rev-vdW-DF2 gives one O atom filling a single Ti vacancy 1.0 Å beneath the Si-terminated (111) facet of TiSi2 (C54) (lattice parameters a < b < c, O moves off the lattice site on relaxation) (remark: the clean surface is partly reconstructed) a distance from the oxygen atom to its nearest titanium neighbor of 2.20 Å.